Calculated properties

RbAgTeCl6 in P312; r²SCAN shifted to the HSE06 gap+SOC; n_∞: 1.92; high-frequency relative permittivity: 3.68; index of refraction at 589 nm: 2.00; birefringence Δn at long wavelengths: 0.048; birefringence at a wavelength of 589 nm: 0.068; Abbe value: 13
Hf3Pd2Zn4 in C2/m; r2SCAN; absorption cross section per unit volume of a small sphere in water from 400 to 700 nm: 14 μm²/μm³; absorption cross section per unit volume of a small sphere in water from 700 to 1350 nm: 4.9 μm²/μm³
Ti5RhGa6 in Immm; r2SCAN; EFG V_zz (Rh): 7.75 ×10²¹ V/m²; EFG asymmetry parameter η at the Rh site: 0.35
Sc2Pt3Ge2 in Pbam; r2SCAN; ħω_p: 2.24 eV; rms Fermi velocity ⟨v_F²⟩^(1/2): 3.82 ×10⁵ m/s; ρ_0 × λ: 39.1 ×10⁻¹⁶ Ω m²; lowest Drude plasma frequency: 1.55 eV; ω_p,max: 2.73 eV; ρλ along the most favorable axis: 26.2 ×10⁻¹⁶ Ω m²
YSbOSe2 in P4/nmm; r²SCAN+rVV10; mean atoms-in-molecules (AIM) charge on Y: 2.17 e; mean atoms-in-molecules (AIM) charge on Sb: 1.00 e; mean atoms-in-molecules (AIM) charge on O: -1.42 e; mean atoms-in-molecules (AIM) charge on Se: -0.88 e
UPt4Au in F-43m; r2SCAN; maximum integrated spin magnetization within an atomic sphere: 1.98 μ_B
Fr2GaCl5 in I4mm; r²SCAN+rVV10 shifted to the HSE06 gap; refractive index perpendicular to the c axis at 589 nm: 1.70; refractive index along the c axis at 589 nm: 1.67
Rh5PdPt6 in Immm; r2SCAN; theoretical electronic band gap: 0.00 eV
La2Pt9Zn in Cmmm; r2SCAN; ħω_p: 3.53 eV; rms Fermi velocity ⟨v_F²⟩^(1/2): 4.65 ×10⁵ m/s; ρ_0 × λ: 19.1 ×10⁻¹⁶ Ω m²; lowest Drude plasma frequency: 3.31 eV; ω_p,max: 3.65 eV; ρλ along the most favorable axis: 17.8 ×10⁻¹⁶ Ω m²
ScNpS3 in Cmcm; r2SCAN; maximum integrated spin magnetization within an atomic sphere: 3.62 μ_B
FrTiSe2 in C2/c; r²SCAN+rVV10; EFG V_zz (Se): 3.97 ×10²¹ V/m²; EFG asymmetry parameter η at the Se site: 0.81
BiMnRhO6 in P4_2nm; r²SCAN+U; ħω_p: 1.14 eV; rms Fermi velocity ⟨v_F²⟩^(1/2): 1.04 ×10⁵ m/s; ρ_0 × λ: 52.5 ×10⁻¹⁶ Ω m²; lowest Drude plasma frequency: 0.70 eV; ω_p,max: 1.31 eV; ρλ along the most favorable axis: 41.9 ×10⁻¹⁶ Ω m²
ScFe2CoC in P4/mmm; r2SCAN; incompressibility: 140 GPa
BaCa2Zn3 in P4/mmm; r2SCAN; magnitude of e²qQ/h at the Ca site: 1.37 MHz; highest Ca NQR frequency: 0.294 MHz
ThOsSi3 in I4mm; r2SCAN; ħω_p: 3.50 eV; rms Fermi velocity ⟨v_F²⟩^(1/2): 5.38 ×10⁵ m/s; ρ_0 × λ: 22.4 ×10⁻¹⁶ Ω m²; lowest Drude plasma frequency: 3.25 eV; ω_p,max: 3.95 eV; ρλ along the most favorable axis: 17.5 ×10⁻¹⁶ Ω m²
PdCu5 in C2/m; r2SCAN; imaginary dielectric function ε_2 (interband only) at 3 eV: 8.8; imaginary dielectric function ε_2 (interband only) at 5 eV: 5.4
molybdenum ditelluride in P-6m2; r²SCAN+rVV10; VB1–VB2 splitting: 0.04 eV
Mg6Ir2Cu in P-3m1; r2SCAN; cell volume per atom: 16.4 Å³ per atom
brannerite-type manganese metavanadate in C2/m; r²SCAN+U; magnitude of e²qQ/h at the V site: 6.47 MHz; highest V NQR frequency: 1.37 MHz
Nd3NiGaSe7 in P63; r2SCAN (remark: 4f levels left out; 4f moments left out); band-gap shift per unit pressure: -25.7 meV/GPa; theoretical change in band gap per unit volumetric strain: 1.35 eV; theoretical volume deformation potential of the minimum direct band gap: 0.84 eV; log-log slope of magnetic moment versus volume: 0.12; K: 52.5 GPa
RaSr2Te3 in P-3m1; r²SCAN+rVV10; shortest Sr–Te bond length: 3.36 angstrom; shortest Ra–Te bond length: 3.55 angstrom
La3Ir4Al7 in C2/m; r2SCAN; imaginary dielectric function ε_2 (interband only) at 3 eV: 13; imaginary dielectric function ε_2 (interband only) at 5 eV: 8.2
CaZrTaIr2 in I-4m2; r2SCAN (remark: metallic, and in good metals electrons carry most of the heat); B/G: 3.17; longitudinal sound velocity v_L: 4.38 km s⁻¹; sound velocity v_T (shear mode): 2.06 km s⁻¹; mean sound velocity v_m: 2.32 km s⁻¹; Debye temp.: 249 K; κ_min: 0.61 W m-1 K-1
SrAgAs in P6_3/mmc; r2SCAN; EFG V_zz (Sr): -0.117 ×10²¹ V/m²; EFG asymmetry parameter η at the Sr site: 0.00; magnitude of e²qQ/h at the Sr site: 0.862 MHz; highest Sr NQR frequency: 0.144 MHz; EFG V_zz (Ag): 19.2 ×10²¹ V/m²; EFG asymmetry parameter η at the Ag site: 0.00
ScMgPd4In2 in R-3m; r2SCAN; L*: 75; CIELAB red-green coordinate a*: 0.00; CIELAB b* (+ yellow, − blue): 5; chroma in the CIE L*a*b* colour space: 5
Ba6N3H2I in P-3m1; r²SCAN+rVV10 shifted to the HSE06 gap; n_∞: 2.37; high-frequency relative permittivity: 5.60; index of refraction at 589 nm: 2.66; birefringence Δn at long wavelengths: 0.011; birefringence at a wavelength of 589 nm: 0.033; direct optical absorption onset E_onset at 1 μm⁻¹: 2.25 eV
PtC6N4H12Cl2 in P-1; r²SCAN+rVV10 shifted to the HSE06 gap; direct optical absorption onset E_onset at 1 μm⁻¹: 4.52 eV; theoretical excess of the optical onset over the energy gap: 0.15 eV; direct optical absorption onset E_onset at 10 μm⁻¹: 5.28 eV; direct-transition absorption coefficient α(589 nm): 0.00 per μm; ideal solar cell efficiency for a 0.5 μm thick absorber with direct absorption only: 0.0 %
Ca2RuGa2 in Immm; r2SCAN; incompressibility: 56 GPa
C16H14N2O3S in P-1; r²SCAN+rVV10; effective mass m_n* for electrons 17° away from the a axis: 2.7 mₑ; electron effective mass at 20° from the normal to the ac plane: 5.4 mₑ
La2Pd4Zn5 in Fmmm; r2SCAN; zinc 3d occupation number per atom: 10; occupied Zn 3d band center relative to the Fermi level: -7.40 eV
RbLiCeBr6 in P-31c; r²SCAN+rVV10; centre of gravity of the occupied Br 4p states with respect to the top of the valence band: -0.90 eV
Sr4MnSn3O12 in Im-3m; r²SCAN+U; EFG V_zz (Sr): -2.13 ×10²¹ V/m²; EFG asymmetry parameter η at the Sr site: 0.00; magnitude of e²qQ/h at the Sr site: 15.7 MHz; highest Sr NQR frequency: 2.62 MHz; EFG V_zz (Mn): -0.007 ×10²¹ V/m²; EFG asymmetry parameter η at the Mn site: 0.10